Task: estimate the GAM result for AlInCu2SeS3 [P1].
Answer: formation energy per atom -0.37 eV per atom

Task: estimate the PBEsol result for BaMg2PtAu [I4mm].
Answer: formation energy per atom -0.66 eV per atom

Q: What does MACE-MPA-0 (machine-learned potential) give for Al2InZr [I-4m2]?
A: The formation energy per atom is -0.34 eV per atom.

Q: What does MACE-MPA-0 (machine-learned potential) give for NaLiBe2Sb2 [P-3m1]?
A: The formation energy per atom is -0.19 eV per atom.